First-principles data

Calculations on CoPO3F·3H2O (space group #2) with r2SCAN+U+rVV10 yield a number of electrons in occupied 3d states per Co atom of 7.2, an occupied Co 3d band centre relative to the VBM of -2.24 eV, a number of electrons in occupied 1s states per H atom of 0.4, an occupied H 1s band centre relative to the VBM of -7.88 eV, a number of electrons in occupied 3p states per P atom of 1.0 and an occupied P 3p band centre relative to the VBM of -6.00 eV.
With DFT-r2SCAN, we obtain for KZrF5·H2O (space group #14) a number of electrons in occupied 3p states per K atom of 6.0, an occupied K 3p band centre relative to the VBM of -9.15 eV, a number of electrons in occupied 4d states per Zr atom of 1.5, an occupied Zr 4d band centre relative to the VBM of -2.84 eV, a number of electrons in occupied 2p states per O atom of 5.0 and an occupied O 2p band centre relative to the VBM of -2.74 eV.
With r2SCAN+rVV10, we obtain for Tl12O5Se (space group C2/m) a number of electrons in occupied 6s states per Tl atom of 1.6, an occupied Tl 6s band centre relative to the VBM of -4.42 eV, a number of electrons in occupied 6p states per Tl atom of 1.0, an occupied Tl 6p band centre relative to the VBM of -3.19 eV, a number of electrons in occupied 2p states per O atom of 4.9 and an occupied O 2p band centre relative to the VBM of -2.42 eV.
Calculations on SrTiRh intermetallic (space group #129) with DFT-r2SCAN yield a number of electrons in occupied 3d states per Ti atom of 2.8, an occupied Ti 3d band center relative to the Fermi level of -2.24 eV, a number of electrons in occupied 4d states per Rh atom of 8.5 and an occupied Rh 4d band center relative to the Fermi level of -3.06 eV.